Computed values

When a Ru atom (bonded to 7 C, and to 2 Al and Ru of the surface) of intact adsorbed (2,4-dimethylpentadienyl)(ethylcyclopentadienyl)ruthenium on bare RuAl(110) (coverage 1.00 per nm²) is calculated with r2SCAN ΔSCF on r2SCAN+rVV10 geometries (remark: not checked against measurements; partly dissociated, with a bond stretched by over 18%; less sure for a transition metal in a compound), the core-level Ru 3d5/2 binding-energy shift (relative to Ru bonded to 10 C in gaseous Ru(EtCp)(dmpd), after adding the adsorbate-free surface's work function) is -1.01 eV, the initial-state part of the Ru 3d5/2 shift (relative to Ru bonded to 10 C in gaseous Ru(EtCp)(dmpd), after adding the adsorbate-free surface's work function) is 1.84 eV and the final-state (screening) part of the Ru 3d5/2 shift (relative to Ru bonded to 10 C in gaseous Ru(EtCp)(dmpd), after adding the adsorbate-free surface's work function) is -2.85 eV.